Calculated properties

[DFT (PBEsol)] rhombohedral FeMgF₆ (space group R-3, #148): formation energy from the elements = -2.46 eV per atom
[rVV10] trigonal FeI₃ (space group P-31m, #162): net spin moment = 0.25 μ_B/atom
[HSE06 hybrid DFT] 33R-SiC, at 12 gigapascals: computed VBM–CBM gap = 2.92 eV; vs experimental value: SiC (33R, R3m) at ambient pressure: band gap = 3.0 eV (4.2 K)
[r2SCAN meta-GGA] trigonal Zr₂HfS₄Se₂ (space group P-3m1, #164) (remark: doubtful: it includes the strain energy of another functional's geometry): formation energy from the elements = -1.75 eV per atom
[DFT (PBEsol)] monoclinic HfPbNa₂Se₄ (space group P2/m, #10): formation energy from the elements = -1.06 eV per atom
[HSE06 hybrid DFT] triclinic Al₂Ga₃InAs₂Sb₄ (space group P1, #1), ordering with P1 symmetry, 43% of pairs unlike: relative energy taking the P1 atomic ordering with 50% unlike-species pairs as zero = 6.870 meV/atom
[DSH] C12H24N2Se2 (space group P-1): computed VBM–CBM gap = 4.12 eV
[HSE06 hybrid DFT] ZrTaGa4 (space group P6/mmm) (remark: doubtful: it includes the strain energy of another functional's geometry): formation energy from the elements = -0.21 eV per atom
[r2SCAN meta-GGA] Na6CdSn2 (space group C2/m), -3% biaxial strain in the (100) plane, other dimensions held: computed VBM–CBM gap = 0.00 eV
[HSE06 hybrid DFT] orthorhombic ZnSiO₃ (space group Ibam, #72), ε_[001] = -1%, uniaxial: computed Eg^dir = 5.602 eV
[optPBE-vdW] NiCu6Zn (space group P4/mmm), +1.5% biaxial strain in the (001) plane: mean density of states in a window of roughly ±0.2 eV centred on EF = 0.361 states/eV per atom, energy difference ΔE with respect to the unstrained lattice = 1.407 meV/atom, mean biaxial stress (tension positive) = 1.423 GPa
[revTPSS] tetragonal Sc₄O₃ (space group I4/mmm, #139) (remark: doubtful: it includes the strain energy of another functional's geometry): formation energy from the elements = -2.57 eV per atom